DFT results

GaAl5P6 (space group C222) by LDA => computed minimum direct energy gap 1.476 eV